Calculated properties

We ran HSE06 (partly with r2SCAN force constants) + T-matrix and Boltzmann transport on the point defect Sb_Zr in monoclinic zirconia (charge +1, no free-carrier scattering, 1e20 defects/cm³) (remark: the same calculation in r2SCAN missed its lab check on dopants that give free carriers; the defect's scattering is probably a little low; the host's anharmonic force constants fit less well than usual) and found that its mean phonon-defect scattering rate from the force-constant change alone (1.5 THz) is 1.8 ns⁻¹, its mean phonon-defect scattering rate from the force-constant change alone (2 THz) is 6.9 ns⁻¹, its mean phonon-defect scattering rate from the force-constant change alone (3 THz) is 60 ns⁻¹, its mean phonon-defect scattering rate from the force-constant change alone (4 THz) is 58 ns⁻¹ and its mean phonon-defect scattering rate from the force-constant change alone (6 THz) is 68 ns⁻¹.

When BAs (F-43m) with C replacing 1.56% of the As atoms (5.7×10²⁰ cm⁻³) (periodic array of neutral dopants, at the undoped r2SCAN lattice, no spin-orbit coupling) is calculated with TASK on r2SCAN geometries (remark: not checked against measurements), the number of free holes per dopant is 1.

When V_O-La_Hf in HZO (HfZrO4) in Pc (polar orthorhombic phase, Hf and Zr in alternate (001) planes, charge -2, spin 1/2, on the O site with 2 Hf and 1 Zr at a mean 2.11 Å, about C1 symmetry, nucleus: Zr with 6 O at 2.05 to 2.38 Å, 5.06 Å from the atom with the most spin) is calculated with r2SCAN on HSE06 geometries (remark: not checked against measurements), the quadrupole coupling eQVzz/h of ⁹¹Zr is -39.1 MHz.

When an O atom (bonded to 2 In and 2 Zn; 3.38 Å from the defect) at interstitial H (charge -1; as H on metal; nearest metals Ga at 1.6 Å, Ga at 2.9 Å, In at 3.0 Å, Zn at 3.5 Å and Ga at 3.5 Å) in amorphous indium gallium zinc oxide with an atomic ratio of In:Ga:Zn = 3:2:1 is calculated with r2SCAN meta-GGA (remark: not checked against measurements; a learned potential made the glass; usually not the lowest form at this charge; without the cell's charged background, about 0.2 eV higher per unit of positive charge; with the core hole its sign may differ), the initial-state O 1s binding-energy shift (relative to its element's mean in the defect-free film) is -0.22 eV and the initial-state O 1s binding-energy shift (relative to the same atom without the defect) is 0.09 eV.

We ran harmonic transition-state theory on RPBE//rev-vdW-DF2 on the elementary step SiH2Cl2* → SiH2Cl* + Cl* on the Si termination of CoSi2(111) at 5.4 nm⁻² Co precoverage (1.12 nm² cell) (remark: an adsorbed state may be short-lived; it may split as it lands; the barrier may be far too high, as the path may not begin at the reactant's lowest pose; the program warned about an electronic state) and found that its log10 of the forward rate constant in s⁻¹ (200 °C) is -6.7, its log10 of the forward rate constant in s⁻¹ (300 °C) is -3.3 and its log10 of the forward rate constant in s⁻¹ (400 °C) is -0.9.

We ran ωB97X-D3(BJ) on the gas-phase reaction of Ti(CH3CH(CH3)O)4 with HI to form Ti(CH3CH(CH3)O)3I and CH3CH(CH3)OH and found that its activation entropy at 298 K and 1 bar (from separated reactants, singlet path) is -152.9 J/(mol K) and its zero-point contribution to the activation enthalpy (from separated reactants, singlet path) is 3.4 kJ/mol.

When a freestanding 0.44-nm-diameter nanowire oriented along the [110] direction of Os2Al3 in I4/mmm (5 atoms per repeat, as Al3Os2, 300 K, current along the wire) is calculated with PBEsol on rescaled r2SCAN geometries (remark: not checked against measurements; partly reconstructed from the ideal cut), the ballistic conductance is 1.79 G₀, the ballistic conductance per cross-sectional area is 0.893 ×10¹⁵ S/m², the ratio to the bulk's ballistic conductance per area is 1.54, the ratio to the bulk's conductivity (at the same constant relaxation time) is 1.62 and the share of the ballistic conductance in the majority spin channel is 64 %.

We ran rev-vdW-DF2//r2SCAN+rVV10 on the ligand transfer O* + COCl2 → O-COCl* + Cl*, which hands Cl to a top Al atom (originally bonded to 3 O) on α-Al2O3 (0001), clean surface (1.37 nm² cell) (remark: not checked against measurements; includes a rearrangement of the surface) and found that its reaction energy (from the separated reactants to the product) is -2.31 eV.

When Hf_Si-F_O in low quartz (silica) (net spin 1 μB at charge 0 and 0 μB at charge -1, in a metastable form at charge -1) is calculated with r2SCAN meta-GGA (remark: it has rearranged away from the named sites; one charge is never the lowest (negative U); such energies were too low in their lab check), the vertical emission energy if radiative (electron capture at charge 0) is 0.81 eV, the vertical photoionization energy (electron release from charge -1) is 4.46 eV, the vertical emission energy if radiative (hole capture at charge -1) is 2.14 eV and the vertical photoionization energy (hole release from charge 0) is 5.80 eV.

We ran r2SCAN+rVV10 on rescaled rev-vdW-DF2 geometries on inward diffusion of N at the ferromagnetic Ni(111) surface (the most weakly bound atom of an adsorbed layer of 4.2 N atoms/nm² (2 per cell), with the others left on the surface, from its most stable site on the surface to that up to 2.15 Å deep) (remark: not checked against measurements; the saddle leads to a state with another adatom moved) and found that its overall barrier (without zero-point energy) is 1.10 eV.

We ran r2SCAN+rVV10 on rescaled rev-vdW-DF2 geometries on H out-diffusion at the stepped Rh(211) surface (1.4 H atoms/nm², from its most stable site 2.15 to 4.3 Å deep to that up to 2.15 Å deep) (remark: the same calculation in rev-vdW-DF2 missed its lab check; the slab may have a lower magnetic state) and found that its overall barrier (without zero-point energy) is 0.43 eV.

When the reaction Ga(CH3)2* + H* → GaCH3* + CH4(g) (elimination from an adsorbed fragment; the group's CH3 leaves with the other site's H, and its Ga atom bonds to that site) at neighbouring atoms of two dimers in one row (Si-Ga(CH3)2 and Si-H) on otherwise H-covered Si(001)-2×1 (2.36 nm² cell) is calculated with HSE06-D3(BJ)//r2SCAN+rVV10 (remark: not checked against measurements), the reaction energy (to the separated products) is 0.44 eV, the reaction energy (to the adsorbed products, before desorption) is 0.29 eV and the desorption energy of the gaseous product is 0.15 eV.

We ran rev-vdW-DF2 on the reaction NiCl2* + Al* → AlCl* + NiCl* on Al/Ni-terminated NiAl(110) precovered with 12.8 Al per nm² (0.94 nm² cell) (remark: the surface itself rearranges; the barrier may be too low, as DFT didn't follow the whole path; DFT didn't follow the whole path) and found that its Ni-Cl distance in the transition state (breaking bond) is 2.34 Å, its Cl-Al distance in the transition state (forming bond) is 2.79 Å, its magnitude of the transition state's imaginary frequency (rigid slab) is 65 cm-1, its net Bader charge on the adsorbate in the transition state is -2.82 e and its zero-point correction to the forward barrier is -0.01 eV.

When an ordered monolayer of the carboxylic acid C5H10O2 (R-COOH → RCOO* + ½ H2, R = butyl) on pristine ZrN(100) (3.82 molecules per nm², 2 per cell) is calculated with BEEF-vdW on rev-vdW-DF2 geometries (remark: this kind of calculation missed its lab check; such changes were mostly too negative), the change in work function on coating is 0.25 eV.

When a surface O atom (bonded to Al, and to Ti of the adsorbate; level with the adsorbate-free surface's top heavy atom) beside the adsorbed product of the step O-H* + Ti(NMe2)4 → O-Ti(NMe2)3* + HNMe2 on AlN(10-10) slab with each top Al terminated by a single OH and each top N by a single H (coverage 1.08 per nm²) is calculated with PBEsol ΔSCF on r2SCAN+rVV10 geometries (remark: its lab check passed, but had no case like this; the surface is metastable, as it has a lower form; the product may have lower forms), the core-level O 1s binding energy (from the vacuum level of the adsorbate-free surface, calibrated to one measured line) is 535.01 eV.

We ran ωB97M-V/SMD//B3LYP-D4 on the first transition state (TS1) for HF2⁻ attack on Si(GeH3)(OH)2-GeH3 (a cluster representing SiGe) leading to Si–Ge bond rupture in water (2 further explicit waters, etchant at 1 mol/L, associative path; at this point: Si-F forms) and found that its Si-Ge Wiberg bond order (bond to the leaving group) is 0.91, its intrinsic atomic orbital charge on the central Si is 1.17 e, its intrinsic atomic orbital charge on the leaving Ge is 0.16 e and its Si-F Wiberg bond order (forming bond) is 0.17.

When an O atom (bonded to 1 Ga and 2 Zn; 3.37 Å from the defect) at an O vacancy with one H 3.9 Å away (charge -1; as H on metal; the missing O was bonded to 3 Ga; the metals nearest to the vacant site are Ga at 1.3 Å, Ga at 1.5 Å, Zn at 1.8 Å, Zn at 3.2 Å and Zn at 3.3 Å) in amorphous gallium zinc oxide with an atomic Ga:Zn ratio of 1:1 is calculated with LAK on r2SCAN geometries (remark: such values missed their lab check; a learned potential made the glass; metals trap two of the electrons), the quadrupole coupling C_Q of ¹⁷O is 4.46 MHz.

We ran transition-state theory on CCSD(T)//PBE0-D3(BJ) on the gas-phase reaction InMe3 + HF → InMe2F + CH4 (remark: not checked against measurements; the barrier from the reactants' complex may be much higher) and found that its log10 of the rate per molecule in s⁻¹ under 100 Pa of the co-reactant (200 °C) is 1.7, its log10 of the rate per molecule in s⁻¹ under 100 Pa of the co-reactant (300 °C) is 1.9 and its log10 of the rate per molecule in s⁻¹ under 100 Pa of the co-reactant (400 °C) is 2.1.

We ran transition-state theory on PBEsol with r2SCAN+rVV10's prefactor on a lone Pd adatom on stepped Ir(111) at the B step (triangular microfacet) (remark: the same calculation in r2SCAN+rVV10 missed its lab check on barriers) and found that its rate per path of hopping along the step's foot (25 °C) is 2.7 s⁻¹, its rate per path of hopping along the step's foot (100 °C) is 630 s⁻¹, its rate per path of hopping along the step's foot (250 °C) is 320000 s⁻¹ and its rate per path of hopping along the step's foot (400 °C) is 1e+07 s⁻¹.

We ran DD-PBE0 on r2SCAN geometries on interstitially incorporated Ir in amorphous MgSiO3 (Fermi level at mid-gap) (remark: not checked against measurements; a learned potential made the glass) and found that its most stable charge state is 1 e.

We ran HSE06 on r2SCAN geometries on an O atom (bonded to 3 In and 1 Zn; 3.40 Å from the defect) at interstitial H (charge -1; as H on metal; nearest metals In at 1.9 Å, In at 2.0 Å, Ga at 2.7 Å, In at 3.1 Å and Zn at 3.2 Å) in amorphous indium gallium zinc oxide with an atomic ratio of In:Ga:Zn = 2:3:1 (remark: such values missed their lab check; a learned potential made the glass; usually not the lowest form at this charge; includes a lasting rearrangement of the glass; the sign means little, as η is near 1) and found that its quadrupole coupling C_Q of ¹⁷O is -2.16 MHz.

We ran r2SCAN meta-GGA on the point defect F_i in CuAl in C2/m (having pushed one Cu off its site, cell with β = 125°) and found that its distance from the F defect atom to the nearest Cu site of the perfect lattice is 1.57 Å.

When the aqueous equilibrium [Cu(H2O)4]⁺ + C9H6NO⁻ ⇌ [Cu(C9H6NO)(H2O)] + 3 H2O (ligand, in any protonation state: 8-hydroxyquinolinate) is calculated with PBE0-D3(BJ)/SMD//B3LYP-D4 with 12 explicit outer waters (remark: the same calculation in ωB97M-V/SMD missed its lab check; the method's mean absolute error on like measurements is 3.3 log units), the log10 of the binding constant at 25 °C is 9.3.

We ran B3LYP-D4/C-PCM on the first transition state in the aqueous cleavage of the W-N bond of WO2(OH)-NHWO2OH (a cluster model of the oxidised surface of a nitride of W) by F⁻ (3 further explicit waters, etchant at 1 mol/L, a path on which the metal first binds the new group; at this point: W-F forms and H transfer) and found that its W-N distance (bond to the leaving group) is 2.058 Å, its magnitude of the imaginary frequency is 42 cm-1, its W-F distance (forming bond) is 2.709 Å and its angle between the forming bond and the bond to the leaving group is 69 degrees.

We ran r2SCAN meta-GGA on an extra platinum atom in CH2-bridged organosilicate glass (SiCOH) with a CH2 bridge fraction of 0.25 (charge +2, mean over cells' lowest sites) (remark: the glass is a bond-switching model) and found that its Bader charge of Pt is -0.46 e and its net spin moment is 0.0 μB.

We ran LAK on r2SCAN geometries on an In atom (neighbours O at 2.09, 2.15, 2.21, 2.24, 2.26 and 2.45 Å; nearest metal In at 3.15 Å; 2.52 Å from the defect) at an O vacancy (charge +2; the missing O was bonded to 3 In; nearest metals In at 2.3 Å, In at 2.5 Å, In at 3.2 Å, In at 3.6 Å and In at 3.7 Å) in amorphous indium zinc oxide with an atomic In:Zn ratio of 5:1 (remark: such values missed their lab check, which had only other elements; a learned potential made the glass; includes a lasting rearrangement of the glass) and found that its quadrupole coupling C_Q of ¹¹⁵In is 315 MHz and its field-gradient asymmetry η is 0.16.

When antipolar orthorhombic (Pbca) Hf0.75Zr0.25O2 with Al on 6.25% of the cation sites and compensating vacancies on 1.56% of the O sites (stress-free, one quasi-random Hf23Zr7Al2O63 cell) is calculated with DFT (PBEsol) (remark: not checked against measurements), the computed band gap (counting any defect levels) is 3.72 eV.

When B trapped at a vacancy of N in Ti2N in P42/mnm is calculated with r2SCAN meta-GGA (remark: not checked against measurements), the log10 of the vacancies per host atom needed to trap half of the B (100 °C) is -26.0, the log10 of the vacancies per host atom needed to trap half of the B (400 °C) is -14.1 and the log10 of the vacancies per host atom needed to trap half of the B (800 °C) is -8.6.

We ran HSE06 on r2SCAN geometries on an In atom (bonded to 5 O; 3.79 Å from the defect) at interstitial H (charge -1; as a hydroxyl; nearest metals Zn at 2.4 Å, Zn at 2.6 Å, Zn at 2.7 Å, Zn at 2.9 Å and Zn at 3.0 Å) in amorphous indium zinc oxide with an atomic In:Zn ratio of 1:5 (remark: such values missed their lab check, which had only other elements; a learned potential made the glass; it may ionize in a larger cell; metals trap two of the electrons, and in HSE06 such forms are almost never as stable as charge +1) and found that its quadrupole coupling C_Q of ¹¹⁵In is 270 MHz.

We ran r2SCAN molecular dynamics on one impact of a neutral 25 eV Ar atom on fluorinated monoclinic HfO2(-111) surface with 18.3 F atoms per nm² (incident at 55° from the normal, on a line that passes 1.85 Å from F 1.2 Å above the top and 0.91 Å from F 0.9 Å above the top, slab at 0 K) (remark: the total energy wasn't well conserved; one trajectory, not a mean) and found that its greatest recoil energy of any of the slab's O atoms is 1.42 eV, its greatest recoil energy of any of the slab's Hf atoms is 0.64 eV and its greatest recoil energy of any of the slab's F atoms is 8.53 eV.

When Si on Hf's site next to interstitial H in HfSiO4 in I41/amd (charge 0, spin 1/2, about C1 symmetry, nucleus: O with 2 Si at 1.66 to 1.70 Å and 1 Hf at 2.35 Å, 1.7 Å from the atom with the most spin) is calculated with r2SCAN on HSE06 geometries (remark: this charge is never the stable one; in a test radical the isotropic part was over 25% off the all-electron value), the isotropic ¹⁷O hyperfine coupling a is -66.5 MHz and the axial ¹⁷O hyperfine coupling b (A∥ = a + 2b) is -7.71 MHz.

When a freestanding 0.93-nm-diameter nanowire oriented along the [001] direction of palladium monosilicide (PdSi) in Pnma (28 atoms per repeat, as Pd14Si14, 300 K, current along the wire) is calculated with r2SCAN meta-GGA (remark: not checked against measurements; partly reconstructed from the ideal cut), the ballistic conductance (Fermi level shifted by -0.2 eV) is 1.88 G₀, the ballistic conductance (Fermi level shifted by -0.1 eV) is 1.99 G₀, the ballistic conductance (Fermi level shifted by +0.1 eV) is 1.92 G₀ and the ballistic conductance (Fermi level shifted by +0.2 eV) is 2.70 G₀.